DFT results

DFT-HSE06 run on SrSc2O4 (Cmcm) finished: computed direct gap Eg^dir = 4.58 eV, computed band gap with SOC = 4.46 eV
DFT-r2SCAN run on LiY4AlSi2 (#25) finished: shear modulus μ = 37 GPa, E = 94 GPa